DFT results

According to r²SCAN+rVV10, Ba2RhPtBi4 in Amm2 has an average partial charge on barium by Bader partitioning of 1.28 e, an average partial charge on rhodium by Bader partitioning of -0.74 e, an average partial charge on platinum by Bader partitioning of -1.03 e and an average partial charge on bismuth by Bader partitioning of -0.20 e. At the r2SCAN meta-GGA level, Cu$_5$Pd$_6$Y in Cmmm shows an average partial charge on yttrium by Bader partitioning of 1.70 e, an average partial charge on palladium by Bader partitioning of -0.42 e and an average partial charge on copper by Bader partitioning of 0.16 e. According to r²SCAN+rVV10, CaRbPS$_4$ in P2$_1$/m has an average partial charge on rubidium by Bader partitioning of 0.84 e, an average partial charge on calcium by Bader partitioning of 1.55 e, an average partial charge on phosphorus by Bader partitioning of 1.62 e and an average partial charge on sulfur by Bader partitioning of -1.00 e. At the r²SCAN+U level, Ti$_3$Mn$_2$O$_8$ in C2/m shows an average partial charge on manganese by Bader partitioning of 1.59 e, an average partial charge on titanium by Bader partitioning of 2.35 e and an average partial charge on oxygen by Bader partitioning of -1.28 e. According to r²SCAN+rVV10, Y4PTe3 in Cmmm has an average partial charge on yttrium by Bader partitioning of 1.68 e, an average partial charge on phosphorus by Bader partitioning of -2.24 e and an average partial charge on tellurium by Bader partitioning of -1.50 e. At the r2SCAN meta-GGA level, Bi$_2$LaO$_4$I in P4/mmm shows an average partial charge on lanthanum by Bader partitioning of 2.19 e, an average partial charge on bismuth by Bader partitioning of 1.83 e, an average partial charge on oxygen by Bader partitioning of -1.30 e and an average partial charge on iodine by Bader partitioning of -0.65 e. At the r²SCAN+rVV10 level, AgBi(IO3)4 in Cc shows an average partial charge on silver by Bader partitioning of 0.76 e, an average partial charge on bismuth by Bader partitioning of 2.16 e, an average partial charge on iodine by Bader partitioning of 2.69 e and an average partial charge on oxygen by Bader partitioning of -1.14 e. According to r2SCAN meta-GGA, CuSr$_2$O$_2$Se in P4/mmm has an average partial charge on strontium by Bader partitioning of 1.53 e, an average partial charge on copper by Bader partitioning of 1.02 e, an average partial charge on oxygen by Bader partitioning of -1.31 e and an average partial charge on selenium by Bader partitioning of -1.47 e. At the r2SCAN meta-GGA level, NiRu$_2$Si in P4/mmm shows an average partial charge on ruthenium by Bader partitioning of -0.43 e, an average partial charge on nickel by Bader partitioning of 0.13 e and an average partial charge on silicon by Bader partitioning of 0.73 e. At the r2SCAN meta-GGA level, TiCoIrAl in F-43m shows an average partial charge on titanium by Bader partitioning of 1.51 e, an average partial charge on cobalt by Bader partitioning of -0.61 e, an average partial charge on iridium by Bader partitioning of -2.88 e and an average partial charge on aluminum by Bader partitioning of 1.99 e. According to r2SCAN meta-GGA, AlGaN$_2$ in P3m1 has an average partial charge on gallium by Bader partitioning of 1.65 e, an average partial charge on aluminum by Bader partitioning of 2.48 e and an average partial charge on nitrogen by Bader partitioning of -2.07 e. According to r²SCAN+rVV10, NaMgTeI in P3m1 has an average partial charge on sodium by Bader partitioning of 0.86 e, an average partial charge on magnesium by Bader partitioning of 1.62 e, an average partial charge on tellurium by Bader partitioning of -1.61 e and an average partial charge on iodine by Bader partitioning of -0.86 e. At the r2SCAN meta-GGA level, InZn$_2$Sc in Amm2 shows an average partial charge on scandium by Bader partitioning of 1.43 e, an average partial charge on zinc by Bader partitioning of -0.42 e and an average partial charge on indium by Bader partitioning of -0.59 e. At the r2SCAN meta-GGA level, Ba2NiRhIn6 in R-3m shows an average partial charge on barium by Bader partitioning of 1.15 e, an average partial charge on nickel by Bader partitioning of -0.59 e, an average partial charge on rhodium by Bader partitioning of -0.99 e and an average partial charge on indium by Bader partitioning of -0.12 e. According to r2SCAN meta-GGA, V$_2$GaS$_4$ in Imm2 has an average partial charge on gallium by Bader partitioning of 0.68 e, an average partial charge on vanadium by Bader partitioning of 1.47 e and an average partial charge on sulfur by Bader partitioning of -0.90 e. According to r2SCAN meta-GGA, Zn$_3$NbTi$_2$ in P4/mmm has an average partial charge on titanium by Bader partitioning of 1.02 e, an average partial charge on niobium by Bader partitioning of 0.58 e and an average partial charge on zinc by Bader partitioning of -0.87 e. At the r²SCAN+rVV10 level, C$_{12}$H$_{15}$ClN$_2$O$_2$S in P$\bar{1}$ shows an average partial charge on carbon by Bader partitioning of 0.29 e, an average partial charge on hydrogen by Bader partitioning of 0.13 e, an average partial charge on oxygen by Bader partitioning of -1.28 e, an average partial charge on nitrogen by Bader partitioning of -1.33 e, an average partial charge on sulfur by Bader partitioning of 0.17 e and an average partial charge on chlorine by Bader partitioning of -0.27 e. According to r2SCAN meta-GGA, CaCo2SiAs in I4mm has an average partial charge on calcium by Bader partitioning of 1.39 e, an average partial charge on cobalt by Bader partitioning of -0.29 e, an average partial charge on silicon by Bader partitioning of 0.01 e and an average partial charge on arsenic by Bader partitioning of -0.82 e. At the r2SCAN meta-GGA level, La2PdCu in P21/m shows an average partial charge on lanthanum by Bader partitioning of 1.28 e, an average partial charge on palladium by Bader partitioning of -1.51 e and an average partial charge on copper by Bader partitioning of -1.05 e. At the r²SCAN+rVV10 level, Ag$_3$Na$_4$Br$_8$ in C2/m shows an average partial charge on sodium by Bader partitioning of 0.86 e, an average partial charge on silver by Bader partitioning of 0.59 e and an average partial charge on bromine by Bader partitioning of -0.65 e. According to r2SCAN meta-GGA, Ta$_2$Sm$_2$O$_7$Cl$_2$ in C2/m has an average partial charge on samarium by Bader partitioning of 2.22 e, an average partial charge on tantalum by Bader partitioning of 3.03 e, an average partial charge on oxygen by Bader partitioning of -1.29 e and an average partial charge on chlorine by Bader partitioning of -0.75 e. According to r2SCAN meta-GGA, Sn$_2$Zn$_2$La in Cmcm has an average partial charge on lanthanum by Bader partitioning of 1.35 e, an average partial charge on zinc by Bader partitioning of -0.10 e and an average partial charge on tin by Bader partitioning of -0.57 e. According to r2SCAN meta-GGA, Zn$_3$RuBa in Pm$\bar{3}$m has an average partial charge on barium by Bader partitioning of 1.30 e, an average partial charge on ruthenium by Bader partitioning of -0.93 e and an average partial charge on zinc by Bader partitioning of -0.13 e. According to r²SCAN+rVV10, SnKCsTe$_2$Se in P$\bar{1}$ has an average partial charge on cesium by Bader partitioning of 0.79 e, an average partial charge on potassium by Bader partitioning of 0.81 e, an average partial charge on tin by Bader partitioning of 0.92 e, an average partial charge on tellurium by Bader partitioning of -0.75 e and an average partial charge on selenium by Bader partitioning of -1.01 e. According to r2SCAN meta-GGA, GaFe$_6$B$_2$ in Immm has an average partial charge on iron by Bader partitioning of 0.27 e, an average partial charge on gallium by Bader partitioning of -0.11 e and an average partial charge on boron by Bader partitioning of -0.74 e. According to r2SCAN meta-GGA, ReRbO$_3$S in P2$_1$/c has an average partial charge on rubidium by Bader partitioning of 0.90 e, an average partial charge on rhenium by Bader partitioning of 2.56 e, an average partial charge on oxygen by Bader partitioning of -0.94 e and an average partial charge on sulfur by Bader partitioning of -0.65 e. At the r2SCAN meta-GGA level, the Sc-Ru-Cu compound Sc2RuCu in P4/mmm shows an average partial charge on scandium by Bader partitioning of 1.49 e, an average partial charge on ruthenium by Bader partitioning of -1.78 e and an average partial charge on copper by Bader partitioning of -1.20 e. At the r²SCAN+U level, RuCoF$_6$ in R$\bar{3}$ shows an average partial charge on cobalt by Bader partitioning of 1.61 e, an average partial charge on ruthenium by Bader partitioning of 2.24 e and an average partial charge on fluorine by Bader partitioning of -0.64 e. According to r2SCAN meta-GGA, PtCo$_7$ in Fm$\bar{3}$m has an average partial charge on cobalt by Bader partitioning of 0.14 e and an average partial charge on platinum by Bader partitioning of -0.98 e. At the r²SCAN+rVV10 level, La3AsNS in P21/m shows an average partial charge on lanthanum by Bader partitioning of 1.63 e, an average partial charge on arsenic by Bader partitioning of -1.79 e, an average partial charge on nitrogen by Bader partitioning of -1.67 e and an average partial charge on sulfur by Bader partitioning of -1.44 e. At the r2SCAN meta-GGA level, Al$_2$Pd$_2$Rh in Cmmm shows an average partial charge on rhodium by Bader partitioning of -2.07 e, an average partial charge on palladium by Bader partitioning of -1.04 e and an average partial charge on aluminum by Bader partitioning of 2.07 e. According to r²SCAN+rVV10, Y$_8$Ge$_3$AsTe$_4$ in R$\bar{3}$m has an average partial charge on yttrium by Bader partitioning of 1.74 e, an average partial charge on germanium by Bader partitioning of -2.12 e, an average partial charge on arsenic by Bader partitioning of -1.92 e and an average partial charge on tellurium by Bader partitioning of -1.41 e.